Simulation summary

ScCo2RuC(101) surface (No. 123), top layer CoRu, then ScCoC by r2SCAN → work function φ 4.23 eV